DFT results

When CsIr4Al3Ge (space group P4/nmm, tetragonal) is calculated with r2SCAN+rVV10, the formation energy from the elements is -0.7 eV/atom.
When Zn2TiO4 (space group I-42d, tetragonal) is calculated with HSE06, the formation energy from the elements is -2.2 eV/atom. In experiments on Zn2TiO4 (Fd-3m), the formation enthalpy is -1650 kJ/mol (298 K).
We ran r²SCAN on Sr4ThO2(O2)4 (space group I4/m, tetragonal) and found that its formation energy from the elements is -2.3 eV/atom.
We ran r²SCAN on Hf7N (space group P63/mmc) and found that its formation energy from the elements is -0.5 eV/atom.
We ran r²SCAN on BaSc2O (space group P-4m2, tetragonal) and found that its formation energy from the elements is -1.5 eV/atom.
We ran r²SCAN on Ti3Ga2N2 (space group P6_3/mmc, hexagonal) and found that its formation energy from the elements is -1.3 eV/atom.
When Ag2CdSiTeSe3 (space group Cm, monoclinic) is calculated with r2SCANh, the formation energy from the elements is -0.4 eV/atom.
We ran r2SCAN+rVV10 on CsLiGa2Te2Se2 (space group I-4m2, tetragonal) and found that its formation energy from the elements is -0.9 eV/atom.
When Ca2BN2H (space group P2_1/m, monoclinic) is calculated with r²SCAN, the formation energy from the elements is -1.1 eV/atom.
We ran r²SCAN on TiAl12 (space group Cmmm) and found that its formation energy from the elements is -0.1 eV/atom.
When PbZn2O4 (space group P4_122, tetragonal) is calculated with r2SCAN+U, the formation energy from the elements is -1.4 eV/atom.
We ran r²SCAN on Ni2BeSi (space group Fm-3m) and found that its formation energy from the elements is -0.5 eV/atom.